* bare Cu(111) versus amorphous SiO2 with 4.1 OH per nm², initial uptake of tetrakis(dimethylamido)zirconium after the inhibitor acetylacetone (enol) (100 Pa; a full layer wherever it stays), precursor at 10 Pa: transition-state theory on rev-vdW-DF2//r2SCAN+rVV10 (no better than guessing on published processes) (remark: this method missed its lab check on sticking probabilities; first steps on ideal surfaces, not a film's selectivity; one patch of a glass that a learned potential made; the slab has a lower form; this approach missed its lab check on selectivity; uptake on Cu(111) may be too high; uptake on SiO2 may be too high) orders of magnitude by which uptake on Cu(111) is faster than on SiO$_2$ at 150 °C -0.1, orders of magnitude by which uptake on Cu(111) is faster than on SiO$_2$ at 250 °C -1.1, orders of magnitude by which uptake on Cu(111) is faster than on SiO$_2$ at 350 °C -2.2
* CuAl2 in I4/mcm, Cr on Cu's site: optB86b-vdW on r2SCAN geometries (remark: not checked against measurements) Cr impurity formation energy, referenced to bulk Cr and bulk Cu 1.03 eV
* NH$_2$/NH$_3$-terminated AlN(0001) (3:1, one adsorbate on each top Al atom), surface N atom (bonded to 3 H and Al; donating an H bond to Br, donating 2 H bonds to N; 0.1 Å below the adsorbate-free surface's top heavy atom) beside reacted HBr (split into Br (with no bond to the surface) and H (on N)), areal coverage of 1.00 per square nanometer: r2SCAN ΔSCF on r2SCAN+rVV10 geometries (remark: its lab check passed, but had no case like this; the slab has an unscreened polarization field; other products may be lower) final-state contribution to the N 1s core-level shift relative to the substrate peak 1.04 eV
* diamond cubic Si in Fd-3m, S on Si's site, charge +1, 1 unpaired electron: r2SCAN + T-matrix (remark: not checked against measurements; leaves out scattering by the defect's spin or reorientation) phonon-scattering resonance frequency f$_{res}$ 2.3 THz
* monoclinic hafnia, Si$_{Hf}$, charge -1, spin 1/2, about C1 symmetry, nucleus: O with 1 Si at 1.67 Å and 2 Hf at 2.11 to 2.19 Å, 1.67 Å from the atom with the most spin: PBEsol on HSE06 geometries isotropic hyperfine interaction with the oxygen-17 nucleus -61.6 MHz, b(¹⁷O) in A∥ = a + 2b -8.05 MHz, electric quadrupole interaction constant eQV_zz/h of O-17 -3.15 MHz, spin-up minus spin-down electron count in the atom's Voronoi cell 0.053 electrons
* the gas-phase reaction [GaH2I]2 → 2 GaH2I: a collision-limit estimate on r2SCAN-D4//PBE0-D3(BJ) (remark: not checked against measurements) upper-bound log10 k(p→∞) at 200 °C, with k in s⁻¹ 7.2, upper-bound log10 k(p→∞) at 300 °C, with k in s⁻¹ 9.0, upper-bound log10 k(p→∞) at 400 °C, with k in s⁻¹ 10.3
* CoSi2 in Fm-3m, randomly placed Si vacancies, 5.8 per 100 lattice sites, or 9% of the Si sites: r2SCAN on PBEsol geometries N(E$_F$) 0.36 states/(eV atom)
* zinc-blende GaAs in F-43m, Pt on Ga's site, net spin 0 μB at charge -1 and 1 μB at charge -2: DFT (r2SCAN) (remark: the spin is unsure; a lower electronic state was found; such values missed their lab check) Franck–Condon shift d$_{FC}$ in charge state -1, from the geometry of charge state -2 0.19 eV, Huang–Rhys factor in charge state -1, starting from the geometry of charge state -2 18, effective phonon frequency ħΩ for charge state -1 in the -1/-2 configuration coordinate diagram 9 meV, Franck–Condon shift d$_{FC}$ in charge state -2, from the geometry of charge state -1 0.16 eV, Huang–Rhys factor in charge state -2, starting from the geometry of charge state -1 19, effective phonon frequency ħΩ for charge state -2 in the -1/-2 configuration coordinate diagram 8 meV
* a-InGaZnO$_4$ obtained at a quenching rate of 3 K ps⁻¹, In atom (bonded to 6 O; 2.85 Å from the defect) at interstitial H (charge +1; as a hydroxyl; nearest metals Ga at 2.3 Å, In at 2.5 Å, In at 2.8 Å, In at 3.1 Å and Zn at 3.2 Å): DFT (r2SCAN) (remark: not checked against measurements; a learned potential made the glass; without the cell's charged background, about 0.2 eV higher per unit of positive charge; with the core hole its sign may differ) initial-state ΔBE(In 1s) vs. the In mean in the defect-free film 0.06 eV, defect-induced initial-state shift in the In 1s binding energy of the same atom 0.00 eV
* Ru(0001) slab: RPBE WF 4.84 eV
* (111)-oriented copper with 4.6 × 10¹⁴ chlorine atoms/cm² added to its bare surface, recoil ejection of Cl from the surface, outermost Cl atom with 3 Cl-Cu bonds to the surface, recoil along the outward surface normal, 0.66 nm² cell, 0 K: RPBE on r2SCAN geometries (remark: the same calculation in r2SCAN missed its lab check on differences between elements' cohesive energies) vertical dissociation energy for removing a neutral chlorine atom at fixed geometry 2.86 eV
* NaTl-type LiCd in Fd-3m, cell and coordinates from the r²SCAN meta-GGA: r2SCAN + SOC + Boltzmann transport with a constant mean free path (remark: the same calculation in r2SCAN missed its lab check) ordinary R$_H$ at 295 K (low-field limit, negative if electron-like) 0.670 ×10⁻¹⁰ m³/C